compound & symmetry & functional & formation enthalpy [eV/atom] \\
\hline
ZnCdSb4 & Pc & r2SCAN meta-GGA & -0.07 \\